| formula | space group | case | method | H–host binding energy for a single guest atom [eV] | ΔV_rel(H_i) [Å³] | M_tot(host cell + one H atom) − M_tot(host cell) [Bohr magnetons] |
|---|---|---|---|---|---|---|
| Cu7Zn4Si | P-1 | H interstitial defect | r²SCAN | -0.80 | 3.4 | 0.00 |